Simulation summary

Calculations on the reaction Mo(NMe2)4 → C8H23MoN4* + H* (by C-H scission, on the surface's metal atoms; Mo(NMe2)4 = tetrakis(dimethylamido)molybdenum) at a full inhibitor layer of acetic acid (bound by AcOH → C2H3O2* + ½ H2; 5.6 per nm²) on bare (100) face of TiN (1.78 nm² cell, gas at 10 Pa) with transition-state theory on rev-vdW-DF2//r2SCAN+rVV10 (remark: not checked against measurements; from a constrained structure, not a true saddle; with estimated vibrations) yield a log10 of the reaction probability per collision (250 °C) of -39.7.

With transition-state theory on HSE06-D3(BJ)//r2SCAN+rVV10, we obtain for the reaction O-H* + AlMe2(OiPr) → O-AlMe2* + iPrOH (AlMe2(OiPr) = isopropoxodimethylaluminium) on a-Al2O3 (7.2 OH/nm²) (1.11 nm² cell, gas at 10 Pa) (remark: r2SCAN+rVV10 missed its lab check on sticking probabilities; an unconfirmed saddle; one patch of a glass that a learned potential made; the slab has a lower form; with estimated vibrations) a log10 of the reaction probability per collision (250 °C) of 0.0.

With transition-state theory on r2SCAN+rVV10, we obtain for the reaction [C4H9S]* + MoCl5 → Cl* + [C4H9S]MoCl4 at a full inhibitor layer of butanethiol (bound by BuSH + OH* → C4H9S* + H2O; 3.0 per nm²), less one molecule per cell, on hydroxylated m-ZrO2(-111) slab carrying 4.5 bridging OH per nm² (1.33 nm² cell, gas at 10 Pa) (remark: not checked against measurements; no saddle was found; the products lie above the transition state; with estimated vibrations) a log10 of the reaction probability per collision (400 °C) of 0.0.

With transition-state theory with Eckart tunneling on ωB97M-V//ωB97X-D3(BJ), we obtain for the gas-phase reaction MoOF4 + HOSiH2OSiH2OH → MoO(OSiH2OSiH2OH)F3 + HF (second reactant: a molecular model of a pair of neighbouring silanols; surface modeled: silica) (remark: not checked against measurements; a proton relay through the neighboring OH wasn't searched, and can be far lower) a log10 of the reaction probability per collision (100 °C, high-pressure limit) of -6.8, a log10 of the reaction probability per collision (200 °C, high-pressure limit) of -6.8, a log10 of the reaction probability per collision (300 °C, high-pressure limit) of -6.7 and a log10 of the reaction probability per collision (400 °C, high-pressure limit) of -6.7.